Computed values

formula  space group  case  theory  lattice parameter a [Å]  unit cell dimension c [Å]  ⟨d⟩ from the doped site to its 6 NNs [Å]  change in average atomic volume [%]
AcNa$_{2}$RbI$_{6}$  R3  Sr atom occupying an Ac lattice site, 1-in-4 replacement  r2SCAN meta-GGA  8.298  22.91  3.312  -0.607